Si(100)-(2×1), with one H on each dimer atom, band of the bend of CH bonded to two C (the 5th highest in wavenumber of 7 such; 2 modes per cell) at the reacting site after the step Si-H* + CoCp2 → Si-C5H5* + CoH(C5H5), 1.2 nm² cell | r2SCAN+rVV10 (remark: the product may have lower forms) | harmonic band position averaged over modes with intensities as weights: 931 cm⁻¹
low-density a-InGaZnO4 (ρ = 5.24 g/cm³), O atom (bonded to 1 In, 1 Ga and 1 Zn; 3.48 Å from the defect) at an O vacancy with one H 3.7 Å away (charge -1; as H on metal; the missing O was bonded to 1 In and 2 Zn; the metals nearest to the vacant site are In at 1.7 Å, Zn at 1.8 Å, Zn at 1.9 Å, Zn at 2.5 Å and Zn at 3.2 Å) | r2SCAN meta-GGA (remark: not checked against measurements; a learned potential made the glass; metals trap two of the electrons, and in HSE06 such forms are almost never as stable as charge +1; without the cell's charged background, about 0.2 eV higher per unit of positive charge; with the core hole its sign may differ) | initial-state O 1s core-level binding energy shift relative to the O average in the defect-free film: -0.47 eV | O 1s binding energy shift in the initial-state approximation, relative to the same atom without the defect: 0.03 eV
decomposition Si2H6* → SiH3SiH2* + H* over MnP-structured RhSi (011), Si termination, axes b < a < c | harmonic transition-state theory on rev-vdW-DF2 (remark: this method missed its lab check on barriers; further bonds break past the saddle) | log10 kf(200 °C) in s⁻¹: 13.0 | log10 kf(300 °C) in s⁻¹: 13.1 | log10 kf(400 °C) in s⁻¹: 13.1
baddeleyite-type HfO2, Ti_Hf–F_O complex, charge +1, on the O site with 3 Hf at 2.04 to 2.14 Å | r2SCAN meta-GGA (remark: such values missed their lab check) | initial-state O 1s core-level binding energy shift relative to the pristine crystal for an atom 2.0 Å from the defect center: 0.37 eV | initial-state O 1s core-level binding energy shift relative to the pristine crystal for an atom 2.1 Å from the defect center: 0.68 eV | initial-state O 1s core-level binding energy shift relative to the pristine crystal for an atom 2.2 Å from the defect center: 0.29 eV | initial-state O 1s core-level binding energy shift relative to the pristine crystal for an atom 2.4 Å from the defect center: 0.07 eV | initial-state O 1s core-level binding energy shift relative to the pristine crystal for an atom 2.9 Å from the defect center: 0.53 eV | initial-state O 1s core-level binding energy shift relative to the pristine crystal for an atom 3.0 Å from the defect center: 0.33 eV
HfSiO4 (I41/amd), Fe on Hf's site, charge -1, spin 5/2, about D2d symmetry, nucleus: O with 1 Si at 1.61 Å, 1 Hf at 2.06 Å and 1 Fe at 2.32 Å, 2.32 Å from the atom with the most spin, mean of 4 alike | r2SCAN on HSE06 geometries (remark: in a test radical the isotropic part was over 25% off the all-electron value) | ¹⁷O A_iso: -7.37 MHz | ¹⁷O anisotropic HFCC A_aniso (A∥ = A_iso + 2A_aniso): -2.95 MHz
pre-reaction complex of the gas-phase ligand exchange ScHBr2 + SiH4 → ScH2Br + SiH3Br, singlet | ωB97X-D3(BJ) | scandium–bromine distance for the bond that the reaction cleaves: 2.45 Å | Mayer bond order of the Sc–Br bond broken in the reaction: 1.00 | silicon–hydrogen distance for the bond that the reaction cleaves: 1.51 Å | Mayer bond order of the Si–H bond broken in the reaction: 0.81 | Sc-H internuclear distance for the bond formed in going from reactants to products: 2.28 Å | Sc-H Mayer bond order (bond formed by the reaction): 0.14
Ti2AlN (P63/mmc), Nb on Ti's site | optB86b-vdW on r2SCAN geometries (remark: not checked against measurements) | heat of solution of niobium (references: bulk Nb and bulk Ti): 0.85 eV
β-ZrF4 (-111) surface, ligand transfer F* + TiCl4 → Cl* + TiFCl3, which hands Cl to a top Zr atom (originally bonded to 6 F), 1.80 nm² cell | r2SCAN+rVV10 | new Cl–Zr bond length in the product: 2.33 Å